* bare Cu(111) versus α-cristobalite SiO2(101) with 4.9 single silanols per nm², initial uptake of tetrakis(ethylmethylamido)hafnium with no inhibitor, precursor pressure at the surface 10 Pa: transition-state theory on rev-vdW-DF2//r²SCAN+rVV10 (no better than guessing on published processes) (remark: this method missed its lab check on sticking probabilities; first steps on ideal surfaces, not a film's selectivity; this approach missed its lab check on selectivity; uptake on Cu(111) may be too high; uptake on hydroxylated cristobalite may be too high) log10 of the adsorption rate ratio Cu(111)/hydroxylated cristobalite at 150 °C 0.0, log10 of the adsorption rate ratio Cu(111)/hydroxylated cristobalite at 250 °C -0.4, log10 of the adsorption rate ratio Cu(111)/hydroxylated cristobalite at 350 °C -1.5